Simulation summary

Task: estimate the AM05 result for tetragonal nickel gallium phosphide (Ni5GaP) (P4/mmm) ((100) in-plane biaxial strain of -1.6%).
Answer: density of states within about 0.2 eV of the Fermi energy 0.184 states/eV per atom

Task: estimate the DFT (r2SCAN) result for rhombohedral BaPd2Ga intermetallic (R-3m) ((0001) in-plane biaxial strain of -1%).
Answer: density of states within about 0.2 eV of the Fermi energy 0.453 states/eV per atom, average v_F 5.351 10⁵ m/s, strain energy 2.244 meV per atom and avg. in-plane stress (+ = tension) -1.324 GPa

Q: What does DFT (PBEsol) give for orthorhombic Ti3Co5 intermetallic (Cmmm) (uniaxial ε_[001] = +1%, ε_⊥ = 0)?
A: The density of states within about 0.2 eV of the Fermi energy is 0.660 states/eV per atom, the spin polarization around the Fermi energy is -17.15 %, the maximum spin magnetic moment on a single atom is 0.465 μB, the strain energy is 0.617 meV per atom and the applied uniaxial stress (σ > 0 for tension) is 3.078 GPa.

Q: What does AM05 give for tetragonal Ti2Ag3 intermetallic (I4/mmm)?
A: The density of states within about 0.2 eV of the Fermi energy is 1.117 states/eV per atom, the spin polarization around the Fermi energy is -1.92 % and the maximum spin magnetic moment on a single atom is 0.485 μB.

Task: estimate the r2SCAN+D3(BJ) result for ZrTi2Se6 (P-31m).
Answer: density of states within about 0.2 eV of the Fermi energy 0.136 states/eV per atom

Q: What does DFT (PBEsol) give for monoclinic InAl2NSb2 (Cm)?
A: The density of states within about 0.2 eV of the Fermi energy is 0.252 states/eV per atom.

Task: estimate the r2SCAN+SOC result for rhombohedral MoCo intermetallic (R-3m) (remark: not the ground state).
Answer: density of states within about 0.2 eV of the Fermi energy 0.823 states/eV per atom, maximum spin magnetic moment on a single atom 1.700 μB and largest single-atom μ_orb (magnitude) 0.079 μB

Task: estimate the HSE12s result for LaRuSi2 (Cmcm).
Answer: density of states within about 0.2 eV of the Fermi energy 0.333 states/eV per atom, Hill shear modulus 81.90 GPa, E_VRH 200.8 GPa, ν_H 0.226, longitudinal wave velocity of the polycrystalline aggregate 5.963 km/s and transverse acoustic velocity v_T in polycrystalline form 3.548 km/s

Q: What does DFT (PBEsol) give for tetragonal TiCo4Al3 intermetallic (P4/mmm)?
A: The density of states within about 0.2 eV of the Fermi energy is 0.601 states/eV per atom.

Task: estimate the hybrid DFT (HSE06) result for tetragonal V2MoNi intermetallic (P4/mmm) (external pressure of 1.5 GPa).
Answer: density of states within about 0.2 eV of the Fermi energy 0.911 states/eV per atom

Q: What does DFT-LDA give for Ge2Hg2STe3 (P4/mmm) (on the lattice of Ge2Sn2STe3)?
A: The density of states within about 0.2 eV of the Fermi energy is 0.303 states/eV per atom.

Task: estimate the hybrid DFT (HSE06) result for monoclinic Pd3Co4Ru intermetallic (Cm).
Answer: density of states within about 0.2 eV of the Fermi energy 0.324 states/eV per atom, spin polarization around the Fermi energy -34.26 % and maximum spin magnetic moment on a single atom 2.337 μB

Task: estimate the TM result for hexagonal VSn intermetallic (P6/mmm).
Answer: density of states within about 0.2 eV of the Fermi energy 0.819 states/eV per atom

Q: What does DFT (r2SCAN) give for hexagonal Ti2Sn intermetallic (P63/mmc) (applied [1-100]–[0001] shear of +1.2%) (remark: doubtful: the average over energy may be far from the value at the Fermi level itself, and can even change the other way)?
A: The density of states within about 0.2 eV of the Fermi energy is 0.473 states/eV per atom.

Q: What does DFT (PBEsol) give for Co2Pd2Ni3 (R3m)?
A: The density of states within about 0.2 eV of the Fermi energy is 1.302 states/eV per atom, the spin polarization around the Fermi energy is -68.20 % and the maximum spin magnetic moment on a single atom is 1.813 μB.

Q: What does r2SCAN+rVV10 give for 1T-NbSe2 (-2.4% [11-20] uniaxial strain)?
A: The density of states within about 0.2 eV of the Fermi energy is 0.551 states/eV per atom, the average v_F is 4.866 10⁵ m/s, the strain energy is 4.908 meV per atom and the applied uniaxial stress (σ > 0 for tension) is -3.107 GPa.

Q: What does BEEF-vdW give for monoclinic vanadium nickel germanide (VNi2Ge) (P21/m)?
A: The density of states within about 0.2 eV of the Fermi energy is 0.770 states/eV per atom.

Task: estimate the DFT (PBEsol) result for orthorhombic rubidium magnesium indium telluride (RbMgInTe2) (Cmme) (fixed RbMgAuTe2 cell).
Answer: density of states within about 0.2 eV of the Fermi energy 0.471 states/eV per atom

Q: What does DFT (r2SCAN) give for HfNi2As2 (I4/mmm)?
A: The density of states within about 0.2 eV of the Fermi energy is 0.503 states/eV per atom.

Task: estimate the TM result for hexagonal Co7Pd intermetallic (P-6m2) ((10-10) in-plane biaxial strain of +0.5%).
Answer: density of states within about 0.2 eV of the Fermi energy 0.843 states/eV per atom, spin polarization around the Fermi energy -65.10 % and maximum spin magnetic moment on a single atom 1.728 μB

Q: What does BEEF-vdW give for tetragonal Ir3PdCu2 intermetallic (P4mm)?
A: The density of states within about 0.2 eV of the Fermi energy is 1.133 states/eV per atom.

Q: What does BEEF-vdW give for tetragonal Rh8Ni intermetallic (I4/mmm) (external pressure of 4 GPa)?
A: The density of states within about 0.2 eV of the Fermi energy is 1.596 states/eV per atom.

Q: What does r2SCAN+rVV10 give for rhombohedral Sr4PdAg3 intermetallic (R-3m)?
A: The density of states within about 0.2 eV of the Fermi energy is 0.667 states/eV per atom.

Task: estimate the DFT (r2SCAN) result for orthorhombic cesium cobalt sulfide (CsCoS2) (Immm) ((100) in-plane biaxial strain of -2.25%).
Answer: density of states within about 0.2 eV of the Fermi energy 0.376 states/eV per atom, spin polarization around the Fermi energy 51.99 %, maximum spin magnetic moment on a single atom 2.453 μB, strain energy 2.837 meV per atom and avg. in-plane stress (+ = tension) -0.711 GPa